Calculated properties

With DFT-r2SCAN, we obtain for the (1 0 0) surface plane of SrZrSe3 (strontium zirconium selenide) (space group Pnma) a surface energy γ of 0.4 J m⁻². With DFT-r2SCAN, we obtain for the (1 1 0) surface plane of lutetium uranium oxide Lu2UO6 (space group Immm) a surface energy γ of 0.8 J m⁻². With derived from HSE06, and from the study of doping limits (r2SCAN, against HSE06's band edges), we obtain for T2-Al2C2Mg (space group P-3m1) an energy span from the hole-doping limit to the electron-doping limit of 2.28 eV. With DFT-r2SCAN, we obtain for the mercury cadmium oxide HgCd5O6 (space group C2/m) a mass density of 8.97 g/cm³, an E_compound − E_competing phases of 39 meV per atom, a cohesive energy (E_coh) of 2.99 eV atom⁻¹ and an electronic density of states at the Fermi level N(E_F) of 0.05 per eV per atom. Calculations on the barium zinc fluoride Ba2ZnF6 (space group I4/mmm) with an estimate of Ce³⁺'s light (r2SCAN+U ΔSCF and a learned potential's force constants) yield a Ce(III) luminescence Stokes shift (est.) of 0.48 eV and an estimated PL linewidth of each Ce(III) doublet component at T = 300 K of 273 meV. Calculations on the (111) surface of La2Zn3Ga5 (space group P-4m2) with DFT-r2SCAN yield a surface energy γ of 1.1 J m⁻². With the study of adsorption in HSE06+D4 (starting from r2SCAN+rVV10's structures), we obtain for the (100) surface of Li2Zr6BCl15 (space group I4/mmm) (slab: large) an adsorption energy E_ads of CO calculated using HSE06 with the D4 dispersion correction of -0.73 eV. With DFT-PBEsol, we obtain for the A15 trimolybdenum silicide (1 1 1) surface (space group Pm-3n) a WF of 4.2 eV.